Simulation summary

Ta-doped α-Ga2O3 (space group R-3c), 1.56% Ta on the Ga sublattice, 6.5×10²⁰ cm⁻³, periodic array of neutral dopants, at the undoped r2SCAN lattice, site symmetry 1, no spin-orbit coupling | TASK on r2SCAN geometries (remark: not checked against measurements; another form is close in energy, and other methods may prefer it; dopant states pin the Fermi level, so the carrier count is an estimate) | mean energy of the second-lowest minority-spin Ta d level in the conduction band above the valence band edge: 6.76 eV | minimum of the second-lowest minority-spin Ta d-derived conduction-band level relative to the valence band maximum: 6.70 eV | E_top of the second-lowest minority-spin Ta-d resonance in the conduction band, relative to the valence-band maximum: 6.86 eV | fractional occupancy of the second-lowest Ta d-derived level in the conduction band, minority spin: 0.0 % | share of the second-lowest minority-spin Ta d level in the conduction band residing on Ta: 50 %